Calculations on RbBeInF6 in P21/m with r2SCAN yield a cell volume per atom of 12.8 Å³/atom.
With r2SCAN+rVV10, we obtain for the sodium lanthanum cadmium telluride NaLaCdTe<sub>3</sub> in Cmcm, #63 a cell volume per atom of 33.6 Å³/atom.
Calculations on Ba2Pt6SnSi in C2/m with r2SCAN yield a bulk modulus of 106 GPa.
With r2SCAN, we obtain for Sc4CoCu in P4/mmm a NN Sc–Co separation of 2.72 Å and a NN Sc–Cu separation of 2.77 Å.
Calculations on CuCdPdO4 in Imma with r2SCAN+U yield an average spin moment per Cu atom including induced moments of 1 μB.
With r2SCAN, we obtain for the Ti-Ir-Cu compound Ti<sub>2</sub>IrCu in P4/mmm, #123 a CIELAB lightness L* of 75, a CIELAB a* of 2, a b* of 5 and a chroma C* of 5.
With r2SCAN, we obtain for the Y-Ir-Au compound Y<sub>2</sub>IrAu in P4/mmm, #123 a bulk modulus of 111 GPa.
With HSE06, we obtain for orthorhombic GdTiO<sub>3</sub> a computed band-gap energy of 2.08 eV.
With r2SCAN, we obtain for SrY2Si3O10 in P21/m an EFG V<sub>zz</sub> (Sr) of 7.95 ×10²¹ V/m², a quadrupole asymmetry parameter for strontium of 0.88, a Sr quadrupolar coupling constant C<sub>Q</sub> (absolute value) of 58.6 MHz, a position of the highest-frequency peak in the strontium NQR spectrum of 9.13 MHz, an EFG V<sub>zz</sub> (Y) of 9.43 ×10²¹ V/m² and a quadrupole asymmetry parameter for yttrium of 0.33.
Calculations on La2Rh3PtSn4 in P-4m2 with r2SCAN yield a La 5d partial density of states at the Fermi level per eV per La atom of 0.82, a La 4f partial density of states at the Fermi level per eV per La atom of 0.093, a Rh 4d partial density of states at the Fermi level per eV per Rh atom of 0.77, a Pt 5d partial density of states at the Fermi level per eV per Pt atom of 0.59, a Sn 5s partial density of states at the Fermi level per eV per Sn atom of 0.050 and a Sn 5p partial density of states at the Fermi level per eV per Sn atom of 0.47.
With r2SCAN+U, we obtain for Tl<sub>2</sub>PuI<sub>2</sub>Br<sub>4</sub> in C2/m, #12 an abs(m<sub>spin</sub>) on Pu (SOC) of 3.90 μB.
Calculations on the Ta-Co-In compound Ta<sub>2</sub>Co<sub>2</sub>In in P4/mbm, #127 with r2SCAN yield a Co quadrupolar coupling constant C<sub>Q</sub> (absolute value) of 53.7 MHz, a position of the highest-frequency peak in the cobalt NQR spectrum of 11.1 MHz, an EFG V<sub>zz</sub> (In) of 8.81 ×10²¹ V/m², a quadrupole asymmetry parameter for indium of 0.00, an In quadrupolar coupling constant C<sub>Q</sub> (absolute value) of 164 MHz and a position of the highest-frequency peak in the indium NQR spectrum of 27.4 MHz.
Calculations on ordered Cs<sub>0.5</sub>Rb<sub>0.5</sub>C in Pnma, #62 with r2SCAN yield a NN C–C separation of 1.26 Å, a NN Rb–C separation of 3.11 Å and a NN Cs–C separation of 3.36 Å.
With r2SCAN, we obtain for PdPt6Cu in P4/mmm a Pd 4d partial density of states at the Fermi level per eV per Pd atom of 1.01, a Pt 5d partial density of states at the Fermi level per eV per Pt atom of 1.04 and a Cu 3d partial density of states at the Fermi level per eV per Cu atom of 0.23.
Calculations on BaZnOTe in P6<sub>3</sub>mc, #186 with r2SCAN+rVV10 shifted to the HSE06 gap yield a RI at 589 nm (polarization ⊥ c) of 2.58 and a real part of the refractive index for E ∥ c at 589 nm of 2.28.
Calculations on ordered AgIn<sub>0.5</sub>Al<sub>0.5</sub>Se<sub>2</sub> in I-4, #82 with r2SCAN+rVV10 yield an in-plane electron effective mass m*<sub>ab</sub> of 0.14 m0 and an electron effective mass along c of 0.13 m0.